ScNbSb (I4/mmm) was studied in r2SCAN, where its spectral reflectance R(λ) at 450 nm equals 43 %, its spectral reflectance R(λ) at 550 nm equals 53 %, its spectral reflectance R(λ) at 633 nm equals 56 % and its spectral reflectance R(λ) at 650 nm equals 57 %.

Ba2Pd4AgSb3 (P-4m2) was studied in r2SCAN, where its spectral reflectance R(λ) at 450 nm equals 32 %, its spectral reflectance R(λ) at 550 nm equals 42 %, its spectral reflectance R(λ) at 633 nm equals 48 % and its spectral reflectance R(λ) at 650 nm equals 47 %.

Pt₆PdIr (P4/mmm, no. 123) was studied in r2SCAN, where its spectral reflectance R(λ) at 450 nm equals 72 %, its spectral reflectance R(λ) at 550 nm equals 76 %, its spectral reflectance R(λ) at 633 nm equals 78 % and its spectral reflectance R(λ) at 650 nm equals 78 %.

Within r2SCAN, Ni₈Co (I4/mmm, no. 139) is found to have a spectral reflectance R(λ) at 450 nm of 70 %, a spectral reflectance R(λ) at 550 nm of 68 %, a spectral reflectance R(λ) at 633 nm of 69 % and a spectral reflectance R(λ) at 650 nm of 69 %.

ZnRuGe₄ (I4/mcm, no. 140) was studied in r2SCAN, where its spectral reflectance R(λ) at 450 nm equals 57 %, its spectral reflectance R(λ) at 550 nm equals 56 %, its spectral reflectance R(λ) at 633 nm equals 58 % and its spectral reflectance R(λ) at 650 nm equals 59 %.

Within r2SCAN, LaRhP (P213) is found to have a spectral reflectance R(λ) at 450 nm of 46 %, a spectral reflectance R(λ) at 550 nm of 54 %, a spectral reflectance R(λ) at 633 nm of 51 % and a spectral reflectance R(λ) at 650 nm of 51 %.

Ga₄Pd₃TiY₂ (P-4m2, no. 115) was studied in r2SCAN, where its spectral reflectance R(λ) at 450 nm equals 48 %, its spectral reflectance R(λ) at 550 nm equals 60 %, its spectral reflectance R(λ) at 633 nm equals 68 % and its spectral reflectance R(λ) at 650 nm equals 67 %.

Rh₄GeAs₃ (Pm, no. 6) was studied in r2SCAN, where its spectral reflectance R(λ) at 450 nm equals 49 %, its spectral reflectance R(λ) at 550 nm equals 52 %, its spectral reflectance R(λ) at 633 nm equals 52 % and its spectral reflectance R(λ) at 650 nm equals 51 %.

Within r2SCAN, Ga₃Co₃Ge (R-3m, no. 166) is found to have a spectral reflectance R(λ) at 450 nm of 32 %, a spectral reflectance R(λ) at 550 nm of 47 %, a spectral reflectance R(λ) at 633 nm of 53 % and a spectral reflectance R(λ) at 650 nm of 53 %.

Within r2SCAN, Sc₆Sb₂Te₃Se (C2/m, no. 12) is found to have a spectral reflectance R(λ) at 450 nm of 32 %, a spectral reflectance R(λ) at 550 nm of 32 %, a spectral reflectance R(λ) at 633 nm of 31 % and a spectral reflectance R(λ) at 650 nm of 32 %.

Within r2SCAN, Y3Zn4Al7 (C2/m) is found to have a spectral reflectance R(λ) at 450 nm of 60 %, a spectral reflectance R(λ) at 550 nm of 59 %, a spectral reflectance R(λ) at 633 nm of 58 % and a spectral reflectance R(λ) at 650 nm of 58 %.

YMgAgAl (F-43m) was studied in r2SCAN, where its spectral reflectance R(λ) at 450 nm equals 48 %, its spectral reflectance R(λ) at 550 nm equals 42 %, its spectral reflectance R(λ) at 633 nm equals 50 % and its spectral reflectance R(λ) at 650 nm equals 51 %.

Within r2SCAN, Sr3Zn4Al4 (I-43m) is found to have a spectral reflectance R(λ) at 450 nm of 55 %, a spectral reflectance R(λ) at 550 nm of 60 %, a spectral reflectance R(λ) at 633 nm of 61 % and a spectral reflectance R(λ) at 650 nm of 61 %.

Within r2SCAN, GaIn₈La₂ (P4/mmm, no. 123) is found to have a spectral reflectance R(λ) at 450 nm of 65 %, a spectral reflectance R(λ) at 550 nm of 72 %, a spectral reflectance R(λ) at 633 nm of 74 % and a spectral reflectance R(λ) at 650 nm of 74 %.

InNi₂Te (Pbcm, no. 57) was studied in r2SCAN, where its spectral reflectance R(λ) at 450 nm equals 49 %, its spectral reflectance R(λ) at 550 nm equals 55 %, its spectral reflectance R(λ) at 633 nm equals 55 % and its spectral reflectance R(λ) at 650 nm equals 56 %.

Within r2SCAN, Co₃Ta₂P (P6₃/mmc, no. 194) is found to have a spectral reflectance R(λ) at 450 nm of 51 %, a spectral reflectance R(λ) at 550 nm of 51 %, a spectral reflectance R(λ) at 633 nm of 59 % and a spectral reflectance R(λ) at 650 nm of 60 %.

Within r2SCAN, PtNiNbTa (P4mm, no. 99) is found to have a spectral reflectance R(λ) at 450 nm of 57 %, a spectral reflectance R(λ) at 550 nm of 57 %, a spectral reflectance R(λ) at 633 nm of 56 % and a spectral reflectance R(λ) at 650 nm of 56 %.

Within r2SCAN, Cu₃Zr₃O (Fd-3m, no. 227) is found to have a spectral reflectance R(λ) at 450 nm of 46 %, a spectral reflectance R(λ) at 550 nm of 54 %, a spectral reflectance R(λ) at 633 nm of 59 % and a spectral reflectance R(λ) at 650 nm of 58 %.

TiInCuS₄ (Imma, no. 74) was studied in r2SCAN, where its spectral reflectance R(λ) at 450 nm equals 27 %, its spectral reflectance R(λ) at 550 nm equals 23 %, its spectral reflectance R(λ) at 633 nm equals 33 % and its spectral reflectance R(λ) at 650 nm equals 35 %.

Within r2SCAN, La₂CSe (R-3m, no. 166) is found to have a spectral reflectance R(λ) at 450 nm of 28 %, a spectral reflectance R(λ) at 550 nm of 24 %, a spectral reflectance R(λ) at 633 nm of 28 % and a spectral reflectance R(λ) at 650 nm of 29 %.

Within r2SCAN, SnAlHf₂ (P2₁/m, no. 11) is found to have a spectral reflectance R(λ) at 450 nm of 44 %, a spectral reflectance R(λ) at 550 nm of 47 %, a spectral reflectance R(λ) at 633 nm of 50 % and a spectral reflectance R(λ) at 650 nm of 50 %.

Within r2SCAN, Pt₂GeSi (Pmc2₁, no. 26) is found to have a spectral reflectance R(λ) at 450 nm of 51 %, a spectral reflectance R(λ) at 550 nm of 45 %, a spectral reflectance R(λ) at 633 nm of 45 % and a spectral reflectance R(λ) at 650 nm of 45 %.

Within r2SCAN, Y4CuS2 (Cmcm) is found to have a spectral reflectance R(λ) at 450 nm of 33 %, a spectral reflectance R(λ) at 550 nm of 37 %, a spectral reflectance R(λ) at 633 nm of 41 % and a spectral reflectance R(λ) at 650 nm of 43 %.

Ta₄GeSi (P4/mcc, no. 124) was studied in r2SCAN, where its spectral reflectance R(λ) at 450 nm equals 51 %, its spectral reflectance R(λ) at 550 nm equals 51 %, its spectral reflectance R(λ) at 633 nm equals 50 % and its spectral reflectance R(λ) at 650 nm equals 50 %.